[HSEsol] Sc4GeO8 (100) surface (C2/m), 5.0 Å slab: calculated lowest direct band-gap energy E_dir = 4.514 eV